Formula  Case  Theory  Remark  Result
interstitial F atom in the subsurface layers of the Si/Ti-terminated TiSi(210) slab  axes b < c < a, 1.0 F atoms/nm², most stable site 2.15 to 4.3 Å deep  rev-vdW-DF2  -  largest displacement of a host atom 0.22 Å; strain energy of the host lattice 0.79 eV
hydroxylated α-Al2O3(0001) slab carrying 15.3 bridging OH groups per square nanometer of surface  C atom (in C4H10AlO2; bonded to 3 H and C; one of 2 alike) of the adsorbed product of the step O-AlMe(OiPr)* + H2O2 → O-Al(OMe)(OiPr)* + H2O (earlier: AlMe2(OiPr) monomer binds at O-H and loses Me as CH4), surface concentration Γ = 0.73 nm⁻²  HSE06 ΔSCF on r²SCAN+rVV10 geometries  not checked against measurements; the product may have lower forms  core-level C 1s binding-energy shift (relative to C bonded to 3 H and C in gaseous AlMe2(OiPr)) -1.41 eV
Ge(100)-(2×1) with one SH and one H on each dimer, all SH on the same side of the dimer row  etch step (*Ge)2(*GeH)Ge(SH) + H2O(g) → (*Ge)(*GeH)Ge(OH)(SH) + *GeH (H2O breaking the Ge-Ge back bond), initial-state site: d(Ge–S) = 2.26 Å, d(Ge–Ge) = 2.45, 2.46, 2.50 Å, cell area 1.28 nm²  transition-state theory on HSE06-D3(BJ)//r²SCAN+rVV10  r2SCAN+rVV10 missed its lab check on barriers  log10 of the rate of crossing the barrier in s⁻¹ (from the gas at 1 Torr, per free site, 25 °C) -21.9; log10 of the rate of crossing the barrier in s⁻¹ (from the gas at 1 Torr, per free site, 250 °C) -11.7; log10 of the rate of crossing the barrier in s⁻¹ (from the gas at 1 Torr, per free site, 600 °C) -6.2; log10 of the rate constant of crossing the barrier in s⁻¹ (from the adsorbed state, 25 °C) -17.8; log10 of the rate constant of crossing the barrier in s⁻¹ (from the adsorbed state, 250 °C) -5.0; log10 of the rate constant of crossing the barrier in s⁻¹ (from the adsorbed state, 600 °C) 1.7
amorphous SiBCN (hydrogen content 8 at.%, cell composition Si28B24N54C8H10)  reaction Si-N + CH3OH → Si-OCH3 + H-N of one molecule with one Si-N bond, lowest obtained in a survey of bonds of the same type  PBE0-D3(BJ) on r²SCAN+rVV10 geometries  the same calculation in r2SCAN+rVV10 missed its lab check on reaction energies; the glass is a bond-switching model; this glass's gap and easiest reactions may be those of defects  reaction energy (from the free gas and the empty glass, negative if favourable) -2.27 eV